First-principles data

r2SCAN+rVV10 predicts that ZrO2 + 3.12 at.% Sc + 3.12 at.% V (cation basis), orthorhombic Pbca, antipolar (zero stress, one Zr30ScVO64 special quasirandom structure (SQS)) has a mean net Bader charge of Sc of 2.14 e, a mean net Bader charge of Zr of 2.69 e, a mean net Bader charge of V of 2.34 e and a mean net Bader charge of O of -1.33 e.